Simulation summary

When an O atom (bonded to 2 In and 2 Ga; to 1 In and 2 Ga without the defect; 3.20 Å from the defect) at an O vacancy (charge +2; the missing O was bonded to 1 In and 2 Ga; nearest metals Ga at 1.9 Å, Ga at 2.1 Å, In at 2.4 Å, In at 3.4 Å and In at 3.6 Å) in In-Ga-O in the amorphous phase (In:Ga at. ratio 1:1) is calculated with HSE06 on r2SCAN geometries (remark: such values missed their lab check; a learned potential made the glass; the sign means little, as η is near 1), the electric quadrupole coupling constant C_Q of the O-17 nucleus is -4.30 MHz.
We ran PBEsol ΔSCF on r2SCAN+rVV10 geometries on a Si atom (bonded to 3 C and Cl) of intact adsorbed SiMe3Cl on bare, unpassivated amorphous Al₂O₃ (coverage 0.90 per nm²) (remark: not checked against measurements; one small patch, and a learned potential made the glass; at best metastable, as a reacted form is lower) and found that its Si 2p3/2 core-level shift with respect to Si bound to 3 C and Cl in gaseous trimethylchlorosilane is 0.48 eV.
We ran rev-vdW-DF2//r2SCAN+rVV10 on the reaction Pt(MeCp)Me3 → Pt(MeCp)Me2* + Me* (dissociative adsorption) on bare Al(111) facet (1.10 nm² cell) (remark: not checked against measurements) and found that its precursor-state adsorption energy before reaction (negative = bound) is -1.07 eV and its E(product, best site found) − E(separated reactants) is -1.49 eV.
When Pd substituting for Ti in rutile titanium(IV) oxide (charge +1, spin 1/2, about C1 symmetry, nucleus: Ti with 6 O at 1.82 to 2.19 Å, 2.19 Å from the atom with the most spin) is calculated with HSE (remark: hardly checked against measurements for such a metal; a lower, rearranged state exists), the ⁴⁷Ti isotropic hyperfine coupling constant is 2.20 MHz and the ⁴⁷Ti anisotropic hyperfine coupling b (A∥ = a + 2b) is -0.11 MHz.
We ran binary-encounter-Bethe (BEB) theory on G0W0 levels//ωB97X-D3(BJ) on gaseous Mn(MeCp)(CO)2 (name: dicarbonyl(methylcyclopentadienyl)manganese) (remark: not checked against measurements; a ground state's spin is unsure) and found that its total cross section for ionization by electron impact at 50 eV is 23.1 Å², its total cross section for ionization by electron impact at 70 eV is 24.9 Å², its total cross section for ionization by electron impact at 100 eV is 24.8 Å², its total cross section for ionization by electron impact at 200 eV is 20.5 Å², its total cross section for ionization by electron impact at 500 eV is 12.6 Å² and its total cross section for ionization by electron impact at 1000 eV is 7.75 Å².
When an O atom (bonded to C) of intact adsorbed CoCp(CO)2 on fluorinated monoclinic HfO2(-111), with 18.3 F per nm² (coverage 0.76 per nm²) is calculated with HSE06 ΔSCF on r2SCAN+rVV10 geometries (remark: its lab check passed, but had no case like this; the surface is metastable, as it has a lower form; a bond of the surface opens), the O 1s binding energy (referenced to the vacuum level of the adsorbate-free surface, calibrated to one measured line) is 539.49 eV and the ΔEB(O 1s) relative to the substrate line is 1.54 eV.
When the reaction La-O + H2S → La-SH + H-O of one molecule with one La-O bond in La₂Si₂O₇ in the amorphous state (mean over 2 typical bonds) is calculated with rev-vdW-DF2 on r2SCAN+rVV10 geometries (remark: the same calculation in r2SCAN+rVV10 missed its lab check on reaction energies; a learned potential made the glass; the search is unsure in glasses with a metal; at some sites the attacked bond doesn't fully break), the net reaction energy E_rxn (reference: molecule in vacuum and empty glass matrix, negative values favorable) is 1.17 eV.
When Nb on Mo's site beside F on S's site in free-standing monolayer 2H-MoS₂ is calculated with r2SCAN+rVV10 (remark: such values missed their lab check), the trap level Et − Ev (0/-) is 1.84 eV, the trap depth Ec − Et (0/-) is -0.07 eV and the Fermi-level position of the 0/-1 charge-state transition, with the vacuum level as zero is -4.32 eV.
We ran harmonic transition-state theory on r2SCAN+rVV10//rev-vdW-DF2 on *HCOOH → *COOH + *H on Ru(0001) predosed with oxygen to 9.8 atoms nm⁻² (1.02 nm² cell) (remark: the same calculation in rev-vdW-DF2 missed its lab check on clean surfaces' barriers; the barrier may be too high, as the path starts above the reactants' lowest state; any barrier to entering the layer is left out) and found that its log10(reaction probability per collision from the gas) at 300 °C, site blocking by the layer ignored is -3.1.
When the band of the torsion of OH bonded to Si (one mode per cell) at the reacting site after the step O-MoCl4* + SiH4 → O-MoHCl3* + SiH3Cl (earlier: MoCl5 binds at O-H and loses Cl as HCl) on (101)-oriented alpha-cristobalite SiO₂ with 4.9 Q3 Si-OH surface sites per nm² (1.6 nm² cell) is calculated with r2SCAN+rVV10 (remark: such values missed their lab check in r2SCAN+rVV10; noisy force constants; the product may have lower forms), the harmonic frequency is 430 cm^-1 and the harmonic wavenumber with deuterium substituted for hydrogen is 305 cm^-1.
When the complex formed by antisite N on the O sublattice and C substituting for N in sinoite (disilicon dinitride oxide) (charge -1, spin 1/2, about C1 symmetry, nucleus: Si with 3 N at 1.62 to 1.76 Å and 1 C at 1.82 Å, 1.82 Å from the atom with the most spin) is calculated with HSE (remark: the isotropic part lacks core polarization), the smallest-magnitude principal value of the ²⁹Si hyperfine tensor is 24.8 MHz, the ²⁹Si A-tensor principal component of second-largest magnitude is 25.6 MHz and the ²⁹Si principal hyperfine coupling constant of largest magnitude is 27.2 MHz.
When Ti(CH₂)(CH₃) adsorbed on Ti₅Si₃(0001) exposing both Si and Ti atoms is calculated with rev-vdW-DF2 (remark: the program warned about an electronic state; some starts fell apart, so it may be short-lived), the shortest Ti-Ti bond length at the adsorbate/surface interface is 2.54 Å, the d(Ti_ads–Si_surf), shortest is 2.55 Å, the d(C_ads–Si_surf), shortest is 1.96 Å, the d(C_ads–Ti_surf), shortest is 2.21 Å, the d(H_ads–Ti_surf), shortest is 1.98 Å and the longest Ti–C bond in the adsorbed species is 2.33 Å.